{"compound": "RuFeTe2Se2", "space_group": "P2/m", "system": "+1% biaxial strain in the (100) plane", "method": "DFT-PBE", "remark": "doubtful", "energy difference ΔE with respect to the unstrained lattice [meV/atom]": 2.567, "direction-averaged in-plane stress σ_ip (positive for tension) [GPa]": 2.084}
{"compound": "ordered Ge₀.₂₅Si₀.₇₅", "space_group": "Cm", "system": "under uniaxial strain of -2% in the [001] direction", "method": "DFT-PBE", "lattice parameter a [Å]": 10.92, "unit-cell parameter b [Å]": 3.927, "c-axis length [Å]": 12.65, "theoretical density [g/cm3]": 2.881, "avg. NN distance r_NN [Å]": 2.369, "d_min(Ge–first shell) [Å]": 2.390}